DFT results

r²SCAN+rVV10 predicts that Cd3Se2Br2 (space group P-4m2, No. 115) has a magnetization M of 0.00 Bohr magnetons per atom. r²SCAN+D4 predicts that SbSBr (space group Pnma, No. 62) has a calculated Kane energy at the minimum direct band gap of 0.25 eV. r2SCAN meta-GGA predicts that LaInO2 (space group R-3m) has a crystallographic density Dx of 6.17 g cm⁻³ and a decomposition energy (negative if stable) of 352 meV/atom. r²SCAN+rVV10 predicts that ferroelectric KDP (KH2PO4) has a ferroelectric double-well depth of 8.5 meV/atom and a polarization switching barrier of 8.5 meV/atom. r²SCAN+rVV10 predicts that RaTeCl6 (space group R-3m, No. 166) has a crystallographic density Dx of 4.07 g cm⁻³, a decomposition energy (negative if stable) of 32 meV/atom and a cohesive energy of 3.06 eV per atom. r2SCAN meta-GGA predicts that Ti3Al2C4 (space group R-3m, No. 166) has a crystallographic density Dx of 4.28 g cm⁻³, a cohesive energy of 6.36 eV per atom and a D(EF) of 0.216 per eV per atom. r2SCAN meta-GGA predicts that HgSnF6 (space group R-3) has an atomic volume of 15.2 A^3/atom. r2SCAN meta-GGA gives Be2VO3F3 (space group I212121) a high-frequency dielectric constant of 2.37, a lowest optical phonon frequency at Γ of 9 1/cm and a highest Γ-point phonon frequency including LO–TO splitting of 1064 1/cm. a thermal average over PBEsol's bands (fitted to HSE06's, with spin-orbit coupling) predicts that Pb2TeI2 (space group P-3m1, No. 164) (carriers: electrons) has an n-type conductivity effective mass from HSE06 bands of 0.138 m_0. phonons at Γ and the response to a field (r²SCAN+rVV10) predicts that K2InSb2 (space group Pnma, No. 62) (temperature: 300, carriers: electrons, doping: 19) has a static permittivity entered in the AMSET transport calculation of 12.0 and an effective polar optical phonon energy ħω_po of 12 meV. r2SCAN meta-GGA gives MgTiF6 (space group R-3, No. 148) a magnetization M of 0.00 Bohr magnetons per atom. r2SCAN meta-GGA predicts that Na2AuH6 (space group Fm-3m, No. 225) has a crystallographic density Dx of 4.37 g cm⁻³, a decomposition energy (negative if stable) of 138 meV/atom, a cohesive energy of 2.21 eV per atom and a D(EF) of 0.13 per eV per atom. r2SCAN meta-GGA predicts that SrLaN3 (space group P4/mmm, No. 123) has a magnetization M of 0.00 Bohr magnetons per atom. r²SCAN, from the optical spectrum predicts that BaSn3 (space group Pm-3m) has an intraband plasma energy ħω_p of 4.42 eV. the Bethe-Salpeter equation (on r²SCAN's bands) gives Li3AgCr2O8 (space group P-4) a S1 exciton binding energy (BSE) of 1.730 eV, a first bright exciton energy above S1 of 287 meV, a total oscillator strength density of the lowest-lying bright exciton of 0.73 per nm³, a polarization-maximized oscillator strength of the lowest bright excitonic transition of 1.1 per nm³ and an exciton singlet–triplet splitting of 256.1 meV. In the lab, Hg(SCN)2 (C2/m) shows a density of 3.71 g/cm³ (monoclinic, 298 K). r2SCAN meta-GGA predicts that Hg(SCN)2 (space group C2/m) has a crystallographic density Dx of 3.65 g cm⁻³, a decomposition energy (negative if stable) of 358 meV/atom and a cohesive energy of 4.17 eV per atom. r2SCAN meta-GGA gives 1T-LiTiS2 (space group P-3m1, No. 164) a formation energy of -1.63 eV per atom. GGA-PBE gives Y3Os8B6 (space group Fmmm, No. 69) a formation energy of -0.37 eV per atom. r2SCAN meta-GGA predicts that Cd2SbSe2I3 (space group R3m, No. 160) has a crystallographic density Dx of 5.58 g cm⁻³, a decomposition energy (negative if stable) of 33 meV/atom and a cohesive energy of 2.26 eV per atom. a learned potential, quasi-harmonic to first order, on a structure that the potential relaxed and DFT didn't gives Pd2In3Sn (space group Pmma) an axial thermal expansivity (1/c)(dc/dT) at 300 K from an ML potential of 14.4 ×10⁻⁶ K⁻¹. r2SCAN meta-GGA predicts that V2CrOs2Si (space group P-3m1) has a magnetization M of 0.02 Bohr magnetons per atom. r2SCAN meta-GGA predicts that ordered MgSn0.5Ge0.5P2 (space group I-4, No. 82) has a formation energy of -0.40 eV per atom. isotropic Eliashberg theory in PBEsol gives NaSn2Bi2 (space group R-3m, No. 166) a superconducting Tc within the isotropic approximation to Eliashberg theory of 2.2 K. r2SCAN meta-GGA gives Rb3TlF6 (space group I4/mmm, No. 139) (remark: without LO-TO splitting) a highest phonon wavenumber at q = 0 (without LO–TO splitting) of 494 1/cm. r2SCAN meta-GGA predicts that Bi12ThO20 (space group I23, No. 197) has a hole effective mass in the heaviest direction of 1.62 m_0, a vertical energy spacing from the valence band edge to the next band below of 0.00 eV, a closest approach in energy of the next band to the lowest conduction band in the vicinity of the CBM of 0.00 eV, a smallest energy separation to the next band among states near the valence band maximum of 0.00 eV, an energy separation between the CBM and the opposite-spin conduction band edge of 0.00 eV and an absolute VBM offset between spin channels of 0.00 eV. GGA-PBEsol predicts that CuAl2Se3I (space group Cm, No. 8) has a formation energy of -0.64 eV per atom. Experiment gives CuInTe2 (I-42d) a formation enthalpy of -107.1 kJ/mol, or -0.2775 eV/atom. HSE06 hybrid DFT predicts that chalcopyrite CuInTe2 has a formation energy of -0.43 eV per atom. r2SCAN meta-GGA predicts that AgCuS (space group Cmme) has an electron density-of-states effective mass of 0.235 m_0, a m*e along the lightest axis of 0.104 m_0, a largest principal value of the conduction-band effective mass tensor of 1.054 m_0, a splitting between the lowest and next conduction bands at the conduction band minimum of 1.50 eV, a hole DOS mass of 0.866 m_0 and an effective hole mass mh* along the direction of smallest mass of 0.454 m_0. r2SCAN meta-GGA gives Lu2Zr3O9 (space group P1, No. 1) a magnetization M of 0.00 Bohr magnetons per atom. In the lab, BiSeBr (Pnma) shows an optical gap of 1.5 eV (light polarised E parallel to c). HSE06 hybrid DFT predicts that BiSeBr (space group P3m1) has a calculated band gap of 1.85 eV. r2SCAN meta-GGA predicts that ScRh2Sb (space group I4/mmm) has a formation energy of -0.86 eV per atom. r2SCAN meta-GGA gives YC4 (space group Cmcm) a crystallographic density Dx of 4.00 g cm⁻³, a decomposition energy (negative if stable) of 90 meV/atom, a cohesive energy of 7.07 eV per atom and a D(EF) of 0.12 per eV per atom.